Simulation summary

At the PBE+U level, Mn4OF6 [Ccce] shows a ΔHf of -2.77 eV per atom.
At the PBEsol level, LaYTaNbO₈ [P2, no. 3] shows a ΔHf of -3.31 eV per atom.
According to PBE, Ta₅WN₆ [P3̄1m, no. 162] has a ΔHf of -0.82 eV per atom.
According to PBEsol, Zr₃S [P6₃22, no. 182] has a ΔHf of -0.87 eV per atom.
According to PET-OMat-S (machine-learned potential), BiCo₆InN₂ [P4/mmm, no. 123] has a ΔHf of 0.08 eV per atom.
At the PET-OMat-S (machine-learned potential) level, ZnAl2Se4 [Fd-3m] shows a ΔHf of -0.80 eV per atom.
At the LDA level, CuWSe₄ [P2/m, no. 10] shows a ΔHf of -0.09 eV per atom.
According to MACE-MPA-0 (machine-learned potential), Fe₃MnPt₃Ni [P2/m, no. 10] has a ΔHf of -0.21 eV per atom.